| crystal | symmetry | theory | N(E) within ~0.2 eV of EF [states/eV per atom] | average electron speed at the Fermi level [10⁵ m/s] | intraband plasma frequency ωp (isotropic average) [eV] | unscreened plasma energy in the basal plane [eV] | free-carrier plasma energy in the c direction [eV] | ⟨ρλ⟩ (orientational average) [10⁻¹⁶ Ω m²] |
|---|---|---|---|---|---|---|---|---|
| NiCu2 | I4/mmm | r²SCAN | 0.606 | 4.871 | 6.439 | 6.584 | 6.140 | 6.707 |